Computed values

KRh<sub>2</sub>P<sub>2</sub> [I4/mmm] by LDA -> net magnetic moment μ 0.00 μB per atom
TlBi(IO<sub>3</sub>)<sub>4</sub> [Cc] by r2SCAN+rVV10 -> volume per atom 16.1 Å^3/atom
LuCuSi [P-6m2] by r²SCAN -> net magnetic moment μ 0.00 μB per atom
tantalum monophosphide [I4<sub>1</sub>md] by r²SCAN -> volume per atom 15.7 Å^3/atom
Sc<sub>3</sub>Cd<sub>3</sub>CN [P3m1] by r2SCAN+rVV10, with faces that a learned potential relaxed and DFT didn't -> nanoparticle formation energy ΔE<sub>f</sub> at a size of 5 nm, using slab models relaxed only with a machine-learned interatomic potential -0.669 eV per atom
MoBe<sub>12</sub> [I4/mmm] by r²SCAN -> net magnetic moment μ 0.00 μB per atom
Th<sub>2</sub>N<sub>2</sub>Se [P-3m1], temperature: 300 by Boltzmann equation in PET-MAD, on a structure that the potential relaxed and DFT didn't -> isotropic average of the lattice thermal conductivity κ<sub>l</sub> at 300 K from MLP-based BTE calculations 10.23 W/(m K), lattice thermal conductivity (LTC) along the highest-LTC direction, MLFF-based BTE, 300 K 12.30 W/(m K), smallest eigenvalue of κ<sub>lat</sub> (ML potential, phonon BTE, T = 300 K) 6.10 W/(m K), lattice thermal conductivity anisotropy ratio κ<sub>max</sub>/κ<sub>min</sub> at 300 K (BTE, machine-learned potential) 2.02, average lattice thermal conductivity without isotope scattering at 300 K from the Boltzmann transport equation with a machine-learned interatomic potential 10.44 W/(m K), mean ratio of phonon linewidth to phonon frequency at 300 K from the Boltzmann equation with MLIP force constants 0.9 %
Na<sub>2</sub>SnSe<sub>3</sub> [Aea2] by r²SCAN -> computed direct band gap 1.83 eV
ScNi<sub>2</sub>Si<sub>3</sub> [I4/mmm] by r²SCAN (remark: the magnetic order is undecided) -> maximum local magnetic moment 0.34 μB, volume magnetization μ<sub>0M</sub> 0.05 T, spin polarization ratio at the Fermi energy (absolute value) 4 %, E(lowest non-FM order) − E(FM) 0.0 meV per magnetic atom
LaRu<sub>2</sub>As<sub>2</sub> [I4/mmm] by r²SCAN -> phonon-limited electrical resistivity at 300 K in the lowest-resistivity direction 43.24 micro-ohm cm
YPaAl2C3 [P2/m] by r²SCAN -> net magnetic moment μ 0.00 μB per atom
BaNiP [P6<sub>3</sub>/mmc] by r²SCAN -> volumetric mass density 5.71 g/cm³, energy above the convex hull of competing phases 160 meV atom⁻¹, atomization energy per atom 4.21 eV per atom, electronic density of states at the Fermi level N(E<sub>F</sub>) 0.74 per eV per atom